Computed values

According to OFR2, PN2F5 [P1] (at 1.5 GPa) has a calculated band gap E_g of 7.43 eV.